DFT results

MoCuO4 (space group Cmmm) by HSE12s -> magnetic moment 0.17 μB/atom
Cr$_{2}$PdS$_{6}$ (space group No. 162), P = 2 GPa by vdW-DF2 -> magnetic moment 0.50 μB/atom
Mn$_{3}$FeGe$_{2}$F$_{12}$ (space group No. 5), at the lattice parameters of Mn$_{3}$FeSn$_{2}$F$_{12}$ by r2SCAN+rVV10 -> magnetic moment 1.06 μB/atom
Zr2VS4Se2 (space group Cm) by vdW-DF2 -> magnetic moment 0.12 μB/atom
MnCoNi$_{14}$ (space group No. 38) by r2SCAN+rVV10 -> magnetic moment 0.98 μB/atom
L12 Fe3Al (space group Pm-3m) by DFT-LDA -> magnetic moment 1.52 μB/atom [expt.: Fe3Al (Fm-3m): saturation moment per atom 1.3 μB]
MgNi2O5 (space group Cmcm), spins alternating (110) planes by r2SCAN meta-GGA -> magnetic moment 0.00 μB/atom
Mo$_{4}$CrMn$_{3}$ (space group No. 123) by DFT-LDA -> magnetic moment 0.33 μB/atom
MnNi$_{2}$ (space group No. 11), +3% strain along the [100] axis, no transverse cell relaxation by DFT (PBEsol) -> magnetic moment 0.00 μB/atom
CrInTe$_{4}$ (space group No. 10), -4.5% strain along the [010] axis, no transverse cell relaxation by r2SCAN meta-GGA -> magnetic moment 0.00 μB/atom
Mn2SeTe (space group P3m1), on the lattice of Cd2SeTe by r2SCAN+rVV10 -> magnetic moment 2.50 μB/atom
Mn$_{4}$FePtNi$_{4}$ (space group No. 99), -0.8% isotropic strain within the (001) plane by HSE06 hybrid DFT -> magnetic moment 2.31 μB/atom